Calculated properties

loss of one H atom from adsorbed SiH$_3$CH$_3$ to the Ni/Si-terminated NiSi(111) surface, leaving SiH$_2$CH$_3$* and H*; rev-vdW-DF2 (remark: this method missed its lab check); forward activation barrier from the adsorbed reactant 0.18 eV; transition-state level on the energy profile, with the gas-phase reactant as zero -0.20 eV
amorphous multicomponent oxide with In, Ga and Zn cations in a mole ratio of 1:1:4, O atom (bonded to 4 Zn; 2.97 Å from the defect) at interstitial H (charge -1; as H on metal; nearest metals Zn at 1.6 Å, Zn at 2.0 Å, Zn at 2.5 Å, Zn at 2.7 Å and Zn at 3.1 Å); LAK on r²SCAN geometries (remark: such values missed their lab check; a learned potential made the glass; usually not the lowest form at this charge); ¹⁷O quadrupolar coupling constant C_Q -1.55 MHz
amorphous multicomponent oxide with In, Ga and Zn cations in a mole ratio of 4:2:3, In atom (bonded to 4 O; to 5 O without the defect; 2.03 Å from the defect) at an O vacancy holding one H (charge -1; as H on metal; the missing O was bonded to 1 In, 1 Ga and 2 Zn; nearest metals Zn at 1.6 Å, In at 2.0 Å, In at 2.2 Å, Zn at 2.3 Å and Ga at 3.0 Å); r2SCAN meta-GGA (remark: not checked against measurements; a learned potential made the glass; it may ionize in a larger cell; metals trap two of the electrons, and in HSE06 such forms are almost never as stable as charge +1; without the cell's charged background, about 0.2 eV higher per unit of positive charge; with the core hole its sign may differ); initial-state In 1s core-level shift (CLS) from the mean In binding energy in the defect-free film 0.27 eV; In 1s binding energy shift in the initial-state approximation, relative to the same atom without the defect 0.37 eV
amorphous Al$_2$O$_3$ film on amorphous In$_3$GaZn$_2$O$_8$, O atom (bonded to 3 Al at 1.77 to 2.09 Å; 0.4 Å into the amorphous Al2O3 from the interface) in a stack; HSE06 ΔSCF (remark: atoms' shifts narrowly missed their lab check; one small model of the interface; includes this model's interface dipole); O 1s binding energy shift relative to the average inside the amorphous In$_3$GaZn$_2$O$_8$ 0.90 eV